Simulation summary

RPBE ΔSCF on r2SCAN+rVV10 geometries predicts that a surface Cu atom (bonded to 9 Cu, and to P of the adsorbate; 0.1 Å above the adsorbate-free surface's top heavy atom) beside reacted PCl3 (split into P (on Cu) and 3 × Cl (on Cu)) on Cu(111) (clean surface) (coverage 1.14 per nm²) (remark: its lab check passed, but had no case like this; other products may be lower) has a core-level Cu 2p3/2 binding energy (from the Fermi level, calibrated to one measured line) of 932.71 eV and a core-level Cu 2p3/2 binding-energy shift (relative to the substrate's own line) of -0.10 eV.